[PBEsol] tetragonal SbAsO4 [#109]: mass density = 5.833 g/cm^3, mean NN distance = 1.953 angstrom, lattice constant a = 6.723 angstrom, c lattice constant = 6.569 angstrom, average of the 6 shortest interatomic distances from the Sb site = 2.012 angstrom
[LDA] rhombohedral Zr2SSeTe2 [#160]: theoretical E_g (direct) = 0.656 eV
[HSE06] tetragonal K2MgGeSe4 [#121]: theoretical electronic band gap = 2.96 eV
[PBEsol+DMFT] monoclinic Ni2Ga2Si [#12]: largest persistent d-electron local moment in the paramagnet = 0.034 μB, maximum equal-time d-shell moment = 0.965 μB, quasiparticle mass renormalization = 1.099
[HSE06] Fe3CoNi2Zn2N2 [Fmmm]: magnetic moment per atom = 0.96 μB/atom
[r2SCAN] Y2ScZn [P4mm]: volume per atom = 26.0 Å^3/atom
[DD-PBE0] orthorhombic Cu2SiS3 [#44], -2.25% equibiaxial strain in (010): theoretical electronic band gap = 1.29 eV [measured: unstrained Cu2SiS3 (phase not stated): band gap = 2.56 eV]
[TASK] trigonal Ca2BaTe3 [#164]: reciprocal of the direction-averaged inverse hole effective mass = 0.446 m₀